Computed values

NaZr2VF11 [C2/m] was studied in r2SCAN+U, where its electron density of states mass equals 14 m_e, its effective density of conduction states at 300 K equals 1.3e+21 per cm³, its distance to the next conduction band of its spin equals 0.00 eV, its hole density of states mass equals 27 m_e, its effective density of valence states at 300 K equals 3.5e+21 per cm³ and its distance to the next valence band of its spin equals 0.00 eV.
Within r2SCAN+U, RbCdCrF6 [Imma] is found to have an electron density of states mass of 1.1 m_e, an effective density of conduction states at 300 K of 2.7e+19 per cm³, a distance to the next conduction band of its spin of 0.28 eV, a hole density of states mass of 25 m_e, an effective density of valence states at 300 K of 3.1e+21 per cm³ and a distance to the next valence band of its spin of 0.25 eV.
Within r2SCAN+U, NaLa2WO6 [P21/c] is found to have an electron density of states mass of 8.9 m_e, an effective density of conduction states at 300 K of 6.7e+20 per cm³, a distance to the next conduction band of its spin of 0.06 eV, a hole mass of 41 m_e, a hole density of states mass of 20 m_e and an effective density of valence states at 300 K of 2.2e+21 per cm³.
Within r²SCAN, cubic Cu3N is found to have an electron density of states mass of 0.76 m_e, an effective density of conduction states at 300 K of 1.6e+19 per cm³, a distance to the next conduction band of 3.57 eV, a hole mass of 0.68 m_e, a hole density of states mass of 2.1 m_e and an effective density of valence states at 300 K of 7.6e+19 per cm³.
BaAg2F4 [I41/a] was studied in r²SCAN, where its electron density of states mass equals 0.70 m_e, its effective density of conduction states at 300 K equals 1.5e+19 per cm³, its distance to the next conduction band equals 2.55 eV, its hole mass equals 9.6 m_e, its hole density of states mass equals 13 m_e and its effective density of valence states at 300 K equals 1.2e+21 per cm³.
Within r2SCAN+rVV10, Rb5KBr6 [C2/m] is found to have an electron density of states mass of 0.38 m_e, an effective density of conduction states at 300 K of 5.9e+18 per cm³, a distance to the next conduction band of 1.84 eV, a hole mass of 3.2 m_e, a hole density of states mass of 6.3 m_e and an effective density of valence states at 300 K of 3.9e+20 per cm³.
Within r2SCAN+rVV10, C5H3N3O5 [Pna21] is found to have an electron density of states mass of 13 m_e, an effective density of conduction states at 300 K of 1.2e+21 per cm³, a distance to the next conduction band of 0.00 eV, a hole mass of 4.5 m_e, a hole density of states mass of 7.9 m_e and an effective density of valence states at 300 K of 5.6e+20 per cm³.
LiAgHgCl4 [Imma] was studied in r²SCAN, where its electron density of states mass equals 0.39 m_e, its effective density of conduction states at 300 K equals 6.1e+18 per cm³, its distance to the next conduction band equals 0.36 eV, its hole mass equals 3.0 m_e, its hole density of states mass equals 8.6 m_e and its effective density of valence states at 300 K equals 6.3e+20 per cm³.
ScWReO8 [P3m1] was studied in r2SCAN+rVV10, where its electron density of states mass equals 5.4 m_e, its effective density of conduction states at 300 K equals 3.2e+20 per cm³, its distance to the next conduction band equals 0.00 eV, its hole mass equals 5.6 m_e, its hole density of states mass equals 16 m_e and its effective density of valence states at 300 K equals 1.6e+21 per cm³.
PbHClF2 [P21/m] was studied in r²SCAN, where its electron density of states mass equals 0.60 m_e, its effective density of conduction states at 300 K equals 1.2e+19 per cm³, its distance to the next conduction band equals 0.83 eV, its hole mass equals 2.6 m_e, its hole density of states mass equals 13 m_e and its effective density of valence states at 300 K equals 1.1e+21 per cm³.
K3H2Br [P-3m1] was studied in r2SCAN+rVV10, where its electron density of states mass equals 0.71 m_e, its effective density of conduction states at 300 K equals 1.5e+19 per cm³, its distance to the next conduction band equals 1.19 eV, its hole mass equals 12 m_e, its hole density of states mass equals 28 m_e and its effective density of valence states at 300 K equals 3.8e+21 per cm³.
Within r²SCAN, NaBi2SbO6 [R3] is found to have an electron density of states mass of 3.9 m_e, an effective density of conduction states at 300 K of 2e+20 per cm³, a distance to the next conduction band of 0.60 eV, a hole mass of 6.7 m_e, a hole density of states mass of 16 m_e and an effective density of valence states at 300 K of 1.7e+21 per cm³.
TlCdSbCl6 [P312] was studied in r2SCAN+rVV10, where its electron density of states mass equals 2.1 m_e, its effective density of conduction states at 300 K equals 7.9e+19 per cm³, its distance to the next conduction band equals 0.25 eV, its hole mass equals 2.0 m_e, its hole density of states mass equals 1.9 m_e and its effective density of valence states at 300 K equals 6.6e+19 per cm³.
Li3OsBr8 [C222] was studied in r2SCAN+rVV10, where its electron density of states mass equals 2.7 m_e, its effective density of conduction states at 300 K equals 1.1e+20 per cm³, its distance to the next conduction band of its spin equals 0.14 eV, its hole mass equals 2.3 m_e, its hole density of states mass equals 4.6 m_e and its effective density of valence states at 300 K equals 2.5e+20 per cm³.
Within r2SCAN+rVV10, Rb2Pd3Se4 [Fmmm] is found to have an electron density of states mass of 1.4 m_e, an effective density of conduction states at 300 K of 4.4e+19 per cm³, a distance to the next conduction band of 0.51 eV, a hole mass of 1.5 m_e, a hole density of states mass of 2.5 m_e and an effective density of valence states at 300 K of 9.9e+19 per cm³.
Fr2LiH3 [Cmcm] was studied in r2SCAN+rVV10, where its electron density of states mass equals 1.6 m_e, its effective density of conduction states at 300 K equals 5.2e+19 per cm³, its distance to the next conduction band equals 0.00 eV, its hole mass equals 1.9 m_e, its hole density of states mass equals 4.0 m_e and its effective density of valence states at 300 K equals 2e+20 per cm³.